Simulation summary

Within HSE06, a vacancy–Ca defect pair (VO–CaGa) in monoclinic Ga2O3 (charge +2, spin 1/2, on the Ga site with 4 O at a mean 1.84 Å and the O site with 3 Ga at a mean 1.91 Å, about C1 symmetry, nucleus: Ca with 5 O at 2.10 to 2.71 Å, part of the defect, 2.34 Å from the atom with the most spin) (remark: the isotropic part lacks core polarization) is found to have an isotropic ⁴³Ca hyperfine coupling a of 3.07 MHz and an anisotropic ⁴³Ca hyperfine constant b (A∥ = a + 2b) of -0.16 MHz.

Within DD-PBE0 on HSE06 geometries, a Pd-on-Si substitution (PdSi) in beta-Si3N4 (charge -1, spin 3/2, about Cs symmetry, nucleus: N with 3 Si at 1.72 to 1.73 Å, 4.49 Å from the atom with the most spin) (remark: the ground state is unsure) is found to have a ¹⁴N Fermi contact hyperfine constant of 1.63 MHz, a nitrogen-14 anisotropic hyperfine parameter (A∥ − a)/2 of 0.45 MHz, an e²Qq/h (¹⁴N) of -2.26 MHz and an integrated spin magnetization in the atom's Voronoi volume of 0.023 electrons.

the aqueous cleavage of the Si-O bond of the silicon oxynitride cluster model Si(NH2)3-OSiH3 by HF with H3PO4 (3 further explicit waters, etchant at 1 mol/L, its parts already together, associative path) was studied in ωB97M-V/SMD//B3LYP-D4 (remark: this method missed its lab check; in ωB97M-V/SMD it lies below a neighboring minimum, so is no barrier from that side), where its Gibbs energy ΔG of transition state 3 (hydrogen transfer step) with respect to infinitely separated reactants at 25 °C equals -58.0 kJ mol⁻¹.

Within optB88-vdW on rev-vdW-DF2 geometries, an ordered monolayer of the phosphonic acid C4H11O3P (R-PO(OH)2 → RPO3H* + H*, R = butyl, H* on a surface anion) on pristine RuO2(110) (5.1 molecules per nm², 2 per cell) (remark: not checked against measurements; r2SCAN+rVV10's magnetism here may be an artefact; not every molecule is bonded to the surface; a proton has passed between the heads, so the equation gives their average form; without spin, though the layer may be magnetic) is found to have a reaction energy per molecule relative to the uncoated surface and gas-phase molecules (negative = favorable) of -2.94 eV.